rhombohedral barium fluorosilicate (BaSiF6) (space group #148) (at the lattice parameters of SrSiF6) was studied in HSE06 hybrid DFT (remark: doubtful: it relaxed to a cell whose proportions differ from the given one's by over 8%), where its calculated band gap equals 9.5 eV.

Within DFT-LDA, tetragonal CuO4RbW (space group #82) (+3% biaxial strain in (001), no Poisson relaxation) is found to have a calculated band gap of 1.6 eV.